Computed values

## D022-MgAl3 [I4/mmm, no. 139]
HISS results
minimum optical phonon frequency ω_min at the Γ point (imaginary modes negative): 183.7 cm⁻¹

## MgCaSe2 [R3m, no. 160]
GAM results
volume per atom: 32.0 Å³/atom